Simulation summary

Task: estimate the harmonic transition-state theory on RPBE//rev-vdW-DF2 result for the reaction cyclo[CH2CH2CHCHCH2CHCHCH]* → cyclo[CCH2CH2CHCHCHCH2CH]* + H* on Ir(100).
Answer: log10(k$_{f}$/s⁻¹) at 200 °C 6.7, log10(k$_{f}$/s⁻¹) at 300 °C 7.8, log10(k$_{f}$/s⁻¹) at 400 °C 8.6 and log10 of the backward rate constant in site⁻¹ s⁻¹ at 300 °C and unit coverages 5.8

Task: estimate the harmonic transition-state theory on r²SCAN+rVV10//rev-vdW-DF2 result for the reaction Ru(C6H6)(chd)* + O* → Ru(C6H6)* + cyclo[CH(O)CH2CH2CHCHCH]* on Ru(10-15) precovered with 5.9 O per nm² (1.69 nm² cell, chd: 1,3-cyclohexadiene) (remark: the same calculation in rev-vdW-DF2 missed its lab check on clean surfaces' barriers; the layer rearranges into a higher form than its reference, and a lower one may exist; an adsorbate's ring lies on the surface, and has nearly left its metal; the barrier may be far too high, as the path may not begin at the reactant's lowest pose; the search may have missed a lower arrangement of the layer; the barrier may be too low, as DFT didn't follow the whole path; a lower path may have been missed; DFT didn't follow the whole path; may be too fast, as any rise to the separated fragments isn't counted).
Answer: log10(k$_{f}$/s⁻¹) at 200 °C, per site at unit coverages -8.3, log10(k$_{f}$/s⁻¹) at 300 °C, per site at unit coverages -4.7 and log10(k$_{f}$/s⁻¹) at 400 °C, per site at unit coverages -2.1

Task: estimate the harmonic transition-state theory on RPBE//rev-vdW-DF2 result for the reaction Rh(acac)(cod)* + O* → Rh(acac)* + cyclo[CH(O)CH2CH2CHCHCH2CH2CH]* on Rh(111) precovered with 7.6 O per nm² (1.57 nm² cell, acac: acetylacetonate, cod: 1,5-cyclooctadiene) (remark: the layer rearranges into a higher form than its reference, and a lower one may exist; the layer has a lower arrangement that the search missed; the barrier may be too high, as the path starts above the reactants' lowest state; the search may have missed a lower arrangement of the layer; the barrier may be too low, as DFT didn't follow the whole path; DFT didn't follow the whole path; may be too fast, as any rise to the separated fragments isn't counted).
Answer: log10(k$_{f}$/s⁻¹) at 200 °C, per site at unit coverages -38.2, log10(k$_{f}$/s⁻¹) at 300 °C, per site at unit coverages -29.5 and log10(k$_{f}$/s⁻¹) at 400 °C, per site at unit coverages -23.4

Task: estimate the harmonic transition-state theory on rev-vdW-DF2 result for surface reaction SiH$_{3}$CH$_{3}$* → CH$_{3}$* + SiH$_{3}$* over Si-terminated tetragonal MoSi$_{2}$(112) pre-covered by 1.8 adsorbed C$_{6}$H$_{6}$ per square nanometre (surface cell area 1.65 nm²) (remark: this method missed its lab check on clean surfaces' barriers).
Answer: log10(k$_{f}$/s⁻¹) at 200 °C -6.2, log10(k$_{f}$/s⁻¹) at 300 °C -3.3, log10(k$_{f}$/s⁻¹) at 400 °C -1.2 and log₁₀ of the reaction probability per gas-surface collision at 300 °C, without blocking by the layer -14.6